Simulation summary

Task: estimate the harmonic transition-state theory on r2SCAN+rVV10//rev-vdW-DF2 result for the reaction Ru(CH3)Cp(CO)2* → Ru(CH3)(CO)2* + (Cp)* on Ru(0001) precovered with 7.5 NH per nm² (1.59 nm² surface supercell) (remark: the same calculation in rev-vdW-DF2 missed its lab check on clean surfaces' barriers; the layer has a lower arrangement that the search missed; DFT didn't follow the whole path; an earlier saddle may be higher; may be too fast, as any rise to the separated fragments isn't counted).
Answer: log10 of the forward rate coefficient in s⁻¹ at 200 °C -5.5, log10 of the forward rate coefficient in s⁻¹ at 300 °C -2.3, log10 of the forward rate coefficient in s⁻¹ at 400 °C 0.0 and log10(s_r) at 300 °C, with s_r the reactive sticking coefficient without blocking by the layer 0.0

Q: What does harmonic transition-state theory on RPBE//rev-vdW-DF2 give for the reaction Rh(MeCp)(chd)* + H* → Rh(chd)* + MeCpH* on Rh(211) precovered with 11.2 H per nm² (1.78 nm² cell, MeCpH: 1-methylcyclopentadiene, chd: 1,3-cyclohexadiene) (remark: an adsorbate's ring lies on the surface, and has nearly left its metal; the barrier may be too low, as DFT didn't follow the whole path; only an estimate, as no saddle converged; may be too fast, as any rise to the separated fragments isn't counted)?
A: The log10 of the forward rate coefficient in s⁻¹ per surface site at 200 °C, for unit coverages of the reactants is 4.1, the log10 of the forward rate coefficient in s⁻¹ per surface site at 300 °C, for unit coverages of the reactants is 5.9 and the log10 of the forward rate coefficient in s⁻¹ per surface site at 400 °C, for unit coverages of the reactants is 7.1.

Task: estimate the harmonic transition-state theory on r2SCAN+rVV10//rev-vdW-DF2 result for the elementary step CH3CCHC(CH3)O* + * → CH3CCHCCH3* + O* on Ni2Al3(10-11) with Al termination (remark: the same calculation in rev-vdW-DF2 missed its lab check on barriers).
Answer: log10 of the forward rate coefficient in s⁻¹ at 200 °C 9.3, log10 of the forward rate coefficient in s⁻¹ at 300 °C 10.0, log10 of the forward rate coefficient in s⁻¹ at 400 °C 10.5 and 300 °C reverse rate constant per site at unit coverages, log10(k/s⁻¹) -4.5

Task: estimate the harmonic transition-state theory on RPBE//rev-vdW-DF2 result for the decomposition of adsorbed Si3H8 to adsorbed SiH3SiHSiH3 and adsorbed H on silicon-terminated NiSi2(111) with 15.6 preadsorbed silicon atoms per square nanometer (1.15 nm² surface supercell) (remark: the reactant is unbound in this method, so this means little).
Answer: log10 of the forward rate coefficient in s⁻¹ at 200 °C 5.7, log10 of the forward rate coefficient in s⁻¹ at 300 °C 6.9 and log10 of the forward rate coefficient in s⁻¹ at 400 °C 7.8

Q: What does harmonic transition-state theory on rev-vdW-DF2 give for the elementary step NH3(ads) + O(ads) → NH2(ads) + OH(ads) on θ-CuAl2(101) (Al/Cu termination) (remark: this method missed its lab check on barriers; the surface itself rearranges)?
A: The log10 of the forward rate coefficient in s⁻¹ per surface site at 200 °C, for unit coverages of the reactants is 5.7, the log10 of the forward rate coefficient in s⁻¹ per surface site at 300 °C, for unit coverages of the reactants is 6.8, the log10 of the forward rate coefficient in s⁻¹ per surface site at 400 °C, for unit coverages of the reactants is 7.5 and the 300 °C reverse rate constant per site at unit coverages, log10(k/s⁻¹) is 10.0.

Q: What does harmonic transition-state theory on rev-vdW-DF2 give for the decomposition of SiHI2* to SiI2* + H* over silicon-terminated Mo3Si(110) with preadsorbed nitrogen (14.8 atoms/nm²) (1.35 nm² surface supercell) (remark: this method missed its lab check on clean surfaces' barriers; the surface itself rearranges; the layer rearranges into a lower form than its reference; the layer has a lower arrangement that the search missed; counts from the reactant's rearranged layer; the top may be too high, as its layer is in a higher form than the reactant's; may include a further rebuilding of the surface)?
A: The log10 of the forward rate coefficient in s⁻¹ at 200 °C is 7.3, the log10 of the forward rate coefficient in s⁻¹ at 300 °C is 8.2 and the log10 of the forward rate coefficient in s⁻¹ at 400 °C is 8.9.

Q: What does harmonic transition-state theory on rev-vdW-DF2 give for SiH2Cl2* → SiH2Cl* + Cl*, Ni/Si-terminated NiSi(111), 1.9 Me-amd nm⁻² precoverage (1.54 nm² cell, Me-amd: N,N'-dimethylacetamidinate) (remark: this method missed its lab check on clean surfaces' barriers; an adsorbed state may be short-lived; the search may have missed a lower arrangement of the layer; getting through the layer probably has a higher barrier; an earlier saddle may be higher)?
A: The log10 of the forward rate coefficient in s⁻¹ at 200 °C is 12.1, the log10 of the forward rate coefficient in s⁻¹ at 300 °C is 11.9 and the log10 of the forward rate coefficient in s⁻¹ at 400 °C is 11.8.

Q: What does harmonic transition-state theory on RPBE//rev-vdW-DF2 give for the reaction Hf(NH2)Cp2* → Hf(NH2)(Cp)* + (Cp)* on Hf/N-terminated HfN(100)?
A: The log10 of the forward rate coefficient in s⁻¹ at 200 °C is 12.6, the log10 of the forward rate coefficient in s⁻¹ at 300 °C is 12.7, the log10 of the forward rate coefficient in s⁻¹ at 400 °C is 12.7 and the 300 °C reverse rate constant per site at unit coverages, log10(k/s⁻¹) is 5.8.